DFT results

formula & case & theory & result \\
\hline
the gas-phase reaction Zr(NHiPr)(NMe2)3 → Zr(NH2)(NMe2)3 + propene & - & PBE0-D3(BJ) & magnitude of the imaginary frequency at the transition state 940 cm⁻¹; C-H distance of the breaking bond at the TS 1.721 Å; N-C distance of the breaking bond at the TS 1.536 Å; transition-state N-H bond length (bond being formed) 1.148 Å \\
gas-phase reaction AlH2(dmap) → AlH(CH3N(CH3)CH2CH(CH2)O) + H2 & dmap: 1-dimethylamino-2-propoxide & PBE0-D3(BJ) & absolute value of the TS imaginary frequency 1279 cm⁻¹; length of the breaking C-H bond in the transition state 1.563 Å; length of the breaking Al-H bond in the transition state 1.86 Å; TS distance of the nascent H–H bond 1.019 Å \\
the gas-phase reaction GeMe3(NHiPr) → GeMe3(NH2) + propene & - & PBE0-D3(BJ) & magnitude of the imaginary frequency at the transition state 922 cm⁻¹; C-H distance of the breaking bond at the TS 1.734 Å; N-C distance of the breaking bond at the TS 1.557 Å; transition-state N-H bond length (bond being formed) 1.132 Å \\
the gas-phase reaction SbMe3 + H2O → SbMe2(OH) + CH4 & - & PBE0-D3(BJ) & magnitude of the imaginary frequency at the transition state 1053 cm⁻¹; O-H distance of the breaking bond at the TS 1.123 Å; Sb-C distance of the breaking bond at the TS 2.612 Å; transition-state C-H bond length (bond being formed) 1.505 Å; transition-state Sb-O bond length (bond being formed) 2.248 Å \\
gas-phase reaction GeH3(SiH3) → GeH2 + SiH4 & - & PBE0-D3(BJ) & magnitude of the imaginary frequency at the transition state 406 cm⁻¹; Ge-H distance of the breaking bond at the TS 1.719 Å; Ge-Si distance of the breaking bond at the TS 2.422 Å; transition-state Si-H bond length (bond being formed) 1.779 Å \\
the gas-phase reaction InH2(OiPr) → InH + iPrOH & - & PBE0-D3(BJ) & magnitude of the imaginary frequency at the transition state 1322 cm⁻¹; In-H distance of the breaking bond at the TS 1.775 Å; In-O distance of the breaking bond at the TS 2.175 Å; transition-state O-H bond length (bond being formed) 1.498 Å \\
gas-phase reaction NiCp2 + NH3 → NiCp(NH2) + CpH & - & PBE0-D3(BJ) & magnitude of the imaginary frequency at the transition state 484 cm⁻¹; N-H distance of the breaking bond at the TS 1.617 Å; Ni-C distance of the breaking bond at the TS 3.295 Å; transition-state C-H bond length (bond being formed) 1.214 Å; transition-state Ni-N bond length (bond being formed) 1.901 Å \\
gas-phase reaction Ru(acac)3 + H2 → RuH(acac)2 + Hacac & acac: acetylacetonato & PBE0-D3(BJ) & magnitude of the imaginary frequency at the transition state 513 cm⁻¹; breaking H-H bond length in the transition state 0.931 Å; Ru-O distance of the breaking bond at the TS 3.161 Å; transition-state O-H bond length (bond being formed) 1.392 Å; transition-state Ru-H bond length (bond being formed) 1.671 Å \\
gas-phase reaction Al(N(CH3)2)Br2 → AlHBr2 + CH3NCH2 & - & PBE0-D3(BJ) & absolute value of the TS imaginary frequency 561 cm⁻¹; length of the breaking C-H bond in the transition state 1.778 Å; length of the breaking Al-N bond in the transition state 1.933 Å; forming Al-H bond distance at the TS 1.689 Å \\
gas-phase reaction SbI3 + NH3 → SbI2(NH2) + HI & - & ωB97M-V & magnitude of the imaginary frequency at the transition state 281 cm⁻¹; N-H distance of the breaking bond at the TS 1.604 Å; Sb-I distance of the breaking bond at the TS 3.802 Å; transition-state I-H bond length (bond being formed) 1.724 Å; transition-state Sb-N bond length (bond being formed) 2.065 Å \\
gas-phase reaction Zn(OEt)2 + H2S → Zn(OEt)(SH) + EtOH & - & PBE0-D3(BJ) & magnitude of the imaginary frequency at the transition state 449 cm⁻¹; S-H distance of the breaking bond at the TS 1.490 Å; Zn-O distance of the breaking bond at the TS 1.862 Å; transition-state O-H bond length (bond being formed) 1.422 Å; transition-state Zn-S bond length (bond being formed) 2.498 Å \\
gas-phase reaction Ta(NtBu)(OiPr)3 → Ta(NtBu)(OH)(OiPr)2 + propene & - & PBE0-D3(BJ) & magnitude of the imaginary frequency at the transition state 1608 cm⁻¹; C-H distance of the breaking bond at the TS 1.287 Å; O-C distance of the breaking bond at the TS 2.098 Å; transition-state O-H bond length (bond being formed) 1.382 Å \\